Calculated properties

W2AgCuAl8 (P312), Zr substituting for W (next to 9 Al and 3 Cu), 1 in 6 | hybrid DFT (HSE06) | density of states within about 0.4 eV of the Fermi energy 0.364 states/eV per atom
intermetallic FeZn2 (I41/amd, No. 141), (001) slab, 10.9 Å slab | DFT (r2SCAN) | surface formation energy 1.9 J m⁻²
intermetallic ZrAu2Ga (Fm-3m, No. 225) | DFT (PBEsol) | volume 18 Å^3/atom
intermetallic TiIr4Al5 (P4/mmm, No. 123), (110) slab, 8.3 Å slab | hybrid DFT (HSE06) | density of states within about 0.2 eV of the Fermi energy 0.361 states/eV per atom
keatite (O2Si), F_O defect (site 1 of 3), 1 of 24 replaced | DFT (r2SCAN) (remark: doubtful: differences from other cells or methods may come from unequal k-meshes, smearings or other settings) | maximum local spin moment 0.138 μ_B
A15 SnV3 (Pm-3n, No. 223), Cr_Sn defect, 1 of 8 replaced | r2SCAN+rVV10 | energy of substitution 0.8 eV
MgTl2Cl4 (magnesium thallium chloride) (C2/m, No. 12), (110) slab, 10.8 Å slab | MS0 (remark: doubtful: it includes the strain energy of another functional's geometry) | surface formation energy 0.1 J m⁻²
intermetallic Ir3PtAl4 (P4/mmm, No. 123), (110) slab, 4.1 Å slab | DFT (PBEsol) | work function Φ 5.0 eV